At the rev-vdW-DF2 level, a Ge substitutional on As in ordered TaAs0.4P0.6 (P-6m2, no. 187) (1/6 substitution) (remark: doubtful: it includes the strain energy of another functional's geometry) shows an energy of substitution of 1.21 eV. At the SevenNet-0 (machine-learned potential) level, a Se substitutional on Cl in La3Ga4Cl (I4/mcm, no. 140) (1/4 substitution) shows an energy of substitution of 0.11 eV.